MnTeS [P3m1] | r2SCAN+rVV10 | colour CIELAB (L*): 74 | colour CIELAB (a*): -2 | colour CIELAB (b*): 4 | colour CIELAB (C*): 5
V2Rh3Zn [P4/mmm] | r2SCAN meta-GGA | colour CIELAB (L*): 83 | colour CIELAB (a*): 0.00 | colour CIELAB (b*): 1 | colour CIELAB (C*): 1
IrZnSn [P4/nmm] | r2SCAN meta-GGA | colour CIELAB (L*): 73 | colour CIELAB (a*): -1 | colour CIELAB (b*): 0.00 | colour CIELAB (C*): 1
tetragonal CuGa₂Ir₄Ni [P4/mmm, tetragonal] | r2SCAN meta-GGA | colour CIELAB (L*): 79 | colour CIELAB (a*): -1 | colour CIELAB (b*): 2 | colour CIELAB (C*): 2
cubic CuGeMgPd [F4̄3m, cubic] | r2SCAN meta-GGA | colour CIELAB (L*): 74 | colour CIELAB (a*): -5 | colour CIELAB (b*): -6 | colour CIELAB (C*): 7
YIrAl5 [P4/mmm] | r2SCAN meta-GGA | colour CIELAB (L*): 77 | colour CIELAB (a*): -3 | colour CIELAB (b*): 5 | colour CIELAB (C*): 6
TiFePd4 [Cmmm] | r2SCAN meta-GGA | colour CIELAB (L*): 81 | colour CIELAB (a*): 2 | colour CIELAB (b*): -4 | colour CIELAB (C*): 4
AcPdSi3 [I4mm] | r2SCAN meta-GGA | colour CIELAB (L*): 78 | colour CIELAB (a*): -2 | colour CIELAB (b*): 0.00 | colour CIELAB (C*): 2